Simulation summary

| Crystal | Symmetry | Theory | Calculated electronic band gap [eV] |
|---|---|---|---|
| rhombohedral BiAlO3 | R3c | r²SCAN+rVV10 | 3.38 |
| Cu$_2$MgGeTe$_4$ | I$\bar{4}$2m | DFT-HSE06 | 0.87 |
| Ge3Se4 | I-42m | DFT-HSE06 | 0.00 |
| Li$_4$B$_2$O$_5$ | C2/c | DFT-HSE06 | 6.78 |